DFT results

Formula, System, Functional, Remark, "log10 uptake-rate ratio, Ru(0001) over SiOCH, at 150 °C (lower bound)", "Upper limit of the common logarithm of the uptake rate on Ru(0001) divided by that on SiOCH, 150 °C"
clean Ru(0001) vs. SiOCH modelled as methylated a-SiO2 with 2.8 Si-CH3/nm² and 1.4 OH/nm², "initial uptake of bis(ethylcyclopentadienyl)ruthenium after the inhibitor diethyl disulfide (100 Pa; a layer with a one-molecule gap in each cell wherever it stays), P_prec = 10 Pa", transition-state theory on rev-vdW-DF2//r²SCAN+rVV10 (no better than guessing on published processes), "this method missed its lab check on sticking probabilities; first steps on ideal surfaces, not a film's selectivity; one patch of a glass that a learned potential made; the limits are for a further step that takes 1 s or no time; the slab may have a lower form; this approach missed its lab check on selectivity; uptake on Ru(0001) is rough; uptake on SiOCH may be too high", 19.1, 22.0